{"compound": "dissociation of adsorbed OCHCH2CO into adsorbed OCCH2CO and H on Ir(100)", "method": "harmonic transition-state theory on r2SCAN+rVV10//rev-vdW-DF2", "remark": "the same calculation in rev-vdW-DF2 missed its lab check on barriers", "log10 of the forward rate constant in s⁻¹ (200 °C)": 11.1, "log10 of the forward rate constant in s⁻¹ (300 °C)": 11.5, "log10 of the forward rate constant in s⁻¹ (400 °C)": 11.7, "log10 of the backward rate constant in s⁻¹ (300 °C, per site at unit coverages)": 4.4}
{"compound": "reaction Ru(hfac)2(CO)2* → Ru(hfac)2(CO)* + CO* on Ru(0001) precovered with 13.2 Al per nm²", "system": "1.59 nm² cell, hfac: hexafluoroacetylacetonate", "method": "harmonic transition-state theory on r2SCAN+rVV10//rev-vdW-DF2", "remark": "the same calculation in rev-vdW-DF2 missed its lab check on clean surfaces' barriers; the surface itself rearranges; an adsorbed state may be short-lived; the search may have missed a lower arrangement of the layer; may be too fast, as any rise to the separated fragments isn't counted", "log10 of the forward rate constant in s⁻¹ (200 °C)": 11.0, "log10 of the forward rate constant in s⁻¹ (300 °C)": 11.2, "log10 of the forward rate constant in s⁻¹ (400 °C)": 11.4}